Task: estimate the GFN1-xTB (tight binding) result for ordered Ge0.625Sn0.375 in #156 (ε_[0001] = -2.4%, uniaxial).
Answer: mean atomic volume 27.1 Å^3/atom